Calculated properties

PBEsol on HSE06 geometries predicts that C on O's site in hexagonal La2O3 (P-3m1) (charge -1, spin 1/2, on the O site with 6 La at a mean 2.73 Å, about D3d symmetry, nucleus: O with 4 La at 2.35 to 2.39 Å, 3.2 Å from the atom with the most spin, mean of 6 alike) has an isotropic ¹⁷O hyperfine coupling a of -0.38 MHz, an axial ¹⁷O hyperfine coupling b (A∥ = a + 2b) of -0.94 MHz, a quadrupole coupling eQVzz/h of ¹⁷O of 0.14 MHz and a net spin on the atom (in its Voronoi cell) of 0.009 electrons. HSE06-D3(BJ)//r2SCAN+rVV10 predicts that the reaction O-H* + O-GaMe2* → (O)2GaMe* + CH4 (later ligand exchange; following O-H* + GaMe3 → O-GaMe2* + CH4; the grafted Ga is bonded to one O and one OH of the surface) on hydroxylated bixbyite In2O3(111), with 3.4 bridging OH per nm² (1.78 nm² cell) (remark: not checked against measurements) has a reaction energy (to the separated products, at the best site found) of 0.78 eV. r2SCAN+rVV10 gives the band of the Si-O stretch of OH bonded to Si (mixed with the bend of OH bonded to Si; motion of the slab's own bonds; one mode per cell) at the reacting site after the step O-H* + SiCl4 → O-SiCl3* + HCl on OH-terminated amorphous SiO2 (4.1 OH nm⁻²) (1.5 nm² cell) (remark: not checked against measurements; one small patch, and a learned potential made the glass; the product may have lower forms) an infrared intensity (per cell, field normal to the surface) of 65 km/mol. ωB97X-D3(BJ) gives the reaction CuCl(g) + SiH2Cl2(g) → Cu(SiHCl2)(g) + HCl(g) a Cu-Cl distance (reacting bond in the first reactant) of 2.08 Å, a Cu-Cl Mayer bond order (reacting bond in the first reactant) of 0.94, a Hirshfeld charge on the Cu in the first reactant of 0.42 e, a H-Si distance (reacting bond in the second reactant) of 1.47 Å and a H-Si Mayer bond order (reacting bond in the second reactant) of 0.94. ωB97M-V/C-PCM//B3LYP-D4 gives aqueous acid attack by H3O⁺ on cluster-modeled SiGe (Si(GeH3)(OH)2-GeH3) with hydrolytic Si-Ge bond rupture (3 further explicit waters, etchant at 1 mol/L, direct path with no adduct) (remark: this method missed its lab check; the change with temperature is unreliable; probably too high, as the hydronium must stay beside the bond; ωB97M-V's barriers for Ge and SiGe are far above those from measured etch rates) a log10 of the Eyring rate per bond in s⁻¹ (80 °C, 1 mol/L of etchant) of -11.2 and a log10 of the Eyring rate per bond in s⁻¹ (160 °C, 1 mol/L of etchant) of -8.9. DFT-r2SCAN gives C at the S position neighboring Cl at the S position in 2H-molybdenum(IV) sulfide (2H polytype, at the measured lattice, charge -1, C3v symmetry, local vibrational mode: the 2nd highest of 2) a harmonic wavenumber of 607 cm-1 and a harmonic wavenumber (¹³C in place of ¹²C at the defect's C) of 586 cm-1. r2SCAN+rVV10 predicts that the reaction Si-O + HBr → Si-Br + H-O of one molecule with one Si-O bond in porous methylated silica glass (SiCOH) containing two CH3 groups per three Si (modeled by Si27C18O45H54) (lowest found in a search over such bonds) (remark: this method missed its lab check on reaction energies; the glass is a bond-switching model) has a reaction energy (from the free gas and the empty glass, negative if favourable) of -0.18 eV. r2SCAN with HSE06 band edges + a polaron self-interaction correction predicts that Na at the Zr position in triclinic ordered Hf0.5Zr0.5O2 (P-1) (an ordered alloy) (remark: a charge may not be stable; the host's gap may be too narrow; the carriers probably lie mostly on the host's atoms) has a transition level above valence band (-1/-2) of 1.42 eV and a transition level below conduction band (-1/-2) of 3.96 eV. r2SCAN+rVV10 predicts that MoOF4 adsorbed on Pt (111), bare (1.07 nm² cell) (remark: its electronic state is in doubt) has a molecular adsorption energy (negative if bound) of -0.67 eV. LAK on r2SCAN geometries gives an In atom (with a share of the trapped electrons; neighbours O at 2.09, 2.22, 2.28 and 2.34 Å; nearest metal In at 2.88 Å; 2.95 Å from the defect) at interstitial H (charge -1; as a hydroxyl; nearest metals Zn at 2.3 Å, Zn at 2.3 Å, Zn at 2.4 Å, Zn at 2.5 Å and Zn at 2.7 Å) in amorphous In-Zn-O with In:Zn = 1:3 (remark: such values missed their lab check, which had only other elements; a learned potential made the glass; it may ionize in a larger cell; metals trap two of the electrons, and in HSE06 such forms are almost never as stable as charge +1; includes a lasting rearrangement of the glass) a quadrupole coupling C_Q of ¹¹⁵In of -317 MHz and a field-gradient asymmetry η of 0.48. ωB97M-V//ωB97X-D3(BJ) gives SnOCl⁺(g) dissociating from its rearranged geometry to SnO⁺(g) and Cl(g) (remark: not checked against measurements) a dissociation energy at 0 K of 2.80 eV. r2SCAN+rVV10 predicts that SiCl2(ads) on β-Si3N4(0001), surface termination 6.0 NH2/nm² + 6.0 NH/nm² (coverage 0.67 per nm², intact) (remark: not checked against measurements; at best metastable, as a reacted form is lower in r2SCAN+rVV10) has an adsorption energy (negative if bound) of -1.67 eV.